Q: What does DFT (PBEsol) give for C2NVZr2 in I4/mmm, #139?
A: The lowest optical phonon frequency at Γ (imaginary shown as negative) is -150.0 cm⁻¹.